r2SCAN+rVV10 gives K3PmDy2S6 (space group C2/m) an average electron effective mass of 0.55 m₀.
r2SCAN with spin–orbit coupling gives RbCuSe4 (space group P212121) a SOC-induced valence-band spin splitting of 25 meV and a spin splitting of the conduction band of 0.00 meV.
r2SCAN meta-GGA predicts that Y2Pd9Ag (space group P4/mmm) has an average interband ε₂ between 800 and 2500 nm of 27.
r2SCAN meta-GGA gives LaScZn (space group P4/nmm) a Zn 3d electron count per atom (filled states) of 9.9 and an occupied Zn 3d band centre relative to E_F of -7.23 eV.
r2SCAN+rVV10 predicts that La6SeCl8 (space group R-3) has an avg. Bader vol. (La) of 24.0 Å^3, an avg. Bader vol. (Se) of 30.7 Å^3 and an avg. Bader vol. (Cl) of 29.8 Å^3.
r2SCAN+rVV10 shifted to the HSE06 gap predicts that CuAl5Te8 (space group C2) has a refractive index at 589 nm for light polarized along c of 3.06, a n (E ∥ a, λ = 589 nm) of 3.09 and a n (E ∥ b, λ = 589 nm) of 3.11.
r2SCAN with spin–orbit coupling gives LaBiO3 (space group C2/c) a SOC-induced valence-band spin splitting of 0.00 meV, a linear-in-k valence-band spin-splitting parameter of 0.00 eV Å, a spin splitting of the conduction band of 0.00 meV and a linear spin-splitting coefficient of the conduction band of 0.00 eV Å.
r2SCAN meta-GGA predicts that Ca2NiSn8 (space group P4/mmm) has a real part of the relative permittivity at 633 nm of -24 and an imaginary part of the dielectric function at 633 nm of 23.
r2SCAN meta-GGA predicts that Sc6Pd5Al (space group Cmmm) has a Sc 3d PDOS at E_F (states/eV/Sc atom) of 0.72, a Pd 4d PDOS at E_F (states/eV/Pd atom) of 0.19 and an Al 3p PDOS at E_F (states/eV/Al atom) of 0.57.
r2SCAN+rVV10 gives NiSc3I3 (space group P21/m) a Ni 3d PDOS at E_F (states/eV/Ni atom) of 0.18, a Sc 3d PDOS at E_F (states/eV/Sc atom) of 0.63 and an I 5p PDOS at E_F (states/eV/I atom) of 0.027.
r2SCAN meta-GGA predicts that Pd3PtAl3Ge (space group R3) has a plasma energy ħω_p of 4.38 eV, an rms Fermi velocity ⟨v_F²⟩^(1/2) of 7.05 ×10⁵ m/s, a ρλ of 19.2 ×10⁻¹⁶ Ω m², an ω_p,min of 4.28 eV, a plasma frequency along the direction where it is highest of 4.58 eV and a resistivity × MFP along the best axis of 17.5 ×10⁻¹⁶ Ω m².
r2SCAN meta-GGA predicts that MgCrSe2 (space group P4/mmm) has a volume per atom of 19.6 Å³/atom.